Calculations on an O atom (bonded to 2 In and 2 Zn at 1.94 to 2.27 Å) in a-InGaZnO4 cooled at a rate of 3 × 10¹² K/s (quenched structure 5, no defects) with r2SCAN with semicore states (remark: such values missed their lab check; a learned potential made the glass) yield a quadrupole coupling C_Q of ¹⁷O of 2.43 MHz.
With HSE06-D3(BJ)//r2SCAN+rVV10, we obtain for the etch step (*Si)2Si(OH)2 + H2O2(g) → (*Si)Si(OH)3 + *Si(OH) (H2O2 breaking the Si-Si back bond; once the site has reacted with 1 H2O) on mono-H-terminated Si(111), one H per top-layer Si (1.15 nm² slab cell) (remark: not checked against measurements) a reaction energy (from the separated reactants to the product) of -4.41 eV.
With transition-state theory on ωB97M-V//r2SCAN+rVV10, we obtain for the reaction RuCpEt(CO)2 → Ru(C5H5)Et(CO)* + CO (RuCpEt(CO)2 = dicarbonyl(cyclopentadienyl)(ethyl)ruthenium) at a full inhibitor layer of bis(dimethylamino)dimethylsilane (bound by SiMe2(NMe2)2 + H* → SiC4H12N* + C2H7N; 0.7 per nm²) on methylated amorphous SiO2 with 2.8 Si-CH3/nm² and 1.4 OH/nm² (model of SiOCH) (A = 1.45 nm², P = 10 Pa) (remark: not checked against measurements; from a constrained structure, not a true saddle; one patch of a glass that a learned potential made; the slab may have a lower form; with estimated vibrations) a log10 of the net rate per site in s⁻¹, ignoring competing reactions (150 °C) of -24.0, a log10 of the net rate per site in s⁻¹, ignoring competing reactions (250 °C) of -19.7 and a log10 of the net rate per site in s⁻¹, ignoring competing reactions (350 °C) of -16.8.
With r2SCAN+rVV10//rev-vdW-DF2, we obtain for the reaction CCHCH(O)CHCHC* + O* → CCHCHC(O)CHC* + OH* on Ru(10-15) (remark: the same calculation in rev-vdW-DF2 missed its lab check; a much lower path may exist) an activation barrier from the separately adsorbed reactants of 2.29 eV.
With r2SCAN+rVV10, we obtain for an m-HfO2 (001) slab in vacuum (P21/c, 6 cation layers) (under +1.5% biaxial strain, clean surfaces) (remark: not checked against measurements) a spacing between cation layers 1 and 2 (counted from the surface, mean of both faces) of 2.600 Å, a spacing between cation layers 2 and 3 (counted from the surface, mean of both faces) of 2.588 Å and a spacing between cation layers 3 and 4 (counted from the surface, mean of both faces) of 2.581 Å.